We ran HISS on an O vacancy with 2 N in place of 2 O beside it near the interface of Al2O3 on As-terminated In0.5Ga0.5As(001) (located 1.0 Å into the amorphous Al₂O₃ film from interface 1, the upper As-terminated (001) In₀.₅Ga₀.₅As surface) (remark: one site in one model; one charge is only metastable; includes a wider rearrangement of the stack; its depth differs with its charge; the same calculation in HSE06 missed its lab check) and found that its Fermi level position above the In₀.₅Ga₀.₅As VBM where the stable charge state changes between 0 and -1 is 2.40 eV.